Computed values

[PBEsol] orthorhombic TiVNb2N2 (space group Imm2): computed bandgap energy = 0.0 eV
[PBEsol] trigonal Sr3Ti2ZrO9 (space group P-3m1), (0001) plane strained biaxially by -1.2%: computed bandgap energy = 2.2 eV